According to r2SCAN+rVV10, TaNiGe in P-6m2 has a calculated electronic band gap of 0.00 eV. According to GW (G0W0 from r2SCAN), triclinic AsSe2S3F in P1, triclinic has a calculated electronic band gap of 1.90 eV. According to PBEsol, hexagonal Y2ZrAl6 in P6/mmm, hexagonal (with the lattice vectors of Sc2ZrAl6) has a ρ(300 K) of 13.7 μΩ·cm. At the PET-OMat-S (machine-learned potential) level, tetragonal BaMoSe4 in I4_1/a, tetragonal shows a formation energy per atom of -0.83 eV per atom. At the r2SCAN+SOC level, LaPtGe2Al in I4mm (on the lattice of LaPtGe2Si) shows a density of states within about 0.2 eV of the Fermi energy of 0.351 states/eV per atom. According to PBEsol, rhombohedral Sr2SeTe in R3m, rhombohedral has a lowest zone-center optical phonon frequency (negative if imaginary) of 20.61 cm^-1, a Tr(κL)/3 at room temperature of 1.461 W/(m K), a 300 K lattice thermal conductivity (LTC) transverse to the c axis of 1.674 W/(m K), a phonon thermal conductivity along the c-axis at room temperature of 1.035 W/(m K) and an isotopically pure lattice thermal conductivity κ_pure at room temperature, averaged over x, y and z of 1.468 W/(m K). According to HSE06, orthorhombic YCoAl2 in Cmcm, orthorhombic (+1.5% [100] uniaxial strain, lateral dimensions fixed) has a calculated electronic band gap of 0.00 eV. At the PET-MAD-S 1.6 (machine-learned potential) level, Sc3PtZn3Si2 in P-62m shows a K0 of 101 GPa. According to r²SCAN, orthorhombic Mg4SSe2Te in Pmm2, orthorhombic has an electron effective mass of 0.26 m_e. At the PBEsol+D3 level, LaAuS2 in P21/m shows a calculated Eg^dir of 1.407 eV. At the LDA level, rhombohedral CaMgTe2 in R-3m, rhombohedral shows a K0 of 49 GPa. At the HSE06 level, ReAlSn in P4/nmm shows a calculated electronic band gap of 0.65 eV.